Compound	Case	Functional	Remark	Result
thermal ALD, film: CoSi2, starting surface: CoSi2(111), Si-terminated, pulse sequence: Co2(CO)8, SiH3Cl	doses: 10 Pa for 2 s then 100 Pa for 10 s, with 5 s purges	a mean-field microkinetic model on optB88-vdW//rev-vdW-DF2 (worse than guessing on published processes)	this model missed its lab check; growth from the precursor alone may be false; the model has no sink for the precursor's carbon, so any that stays limits growth; some by-products' volatility is assumed; no growth of CoSi2; that may be false, as this functional puts deposition too far uphill	net Co gain per ALD cycle at a substrate temperature of 200 °C 0.0073 atoms/nm²; net Si gain per ALD cycle at a substrate temperature of 200 °C 0.015 atoms/nm²
thermal ALD of Co on Co(0001) from Co(Me-amd)2, then HCOOH	doses: 10 Pa for 2 s then 100 Pa for 10 s, with 5 s purges, Me-amd: N,N'-dimethylacetamidinate	a mean-field microkinetic model on rev-vdW-DF2 (worse than guessing on published processes)	this model missed its lab check; may miss an oxide, with no Hubbard U; the model has no sink for the precursor's carbon, so any that stays limits growth; saturation is unsure, as dense layers rebuild the surface; no growth of Co, with solid C favoured; that may be false, as this functional puts deposition too far uphill	net Co gain per ALD cycle at a substrate temperature of 100 °C 0.00 atoms/nm²; net Co gain per ALD cycle at a substrate temperature of 200 °C 0.00 atoms/nm²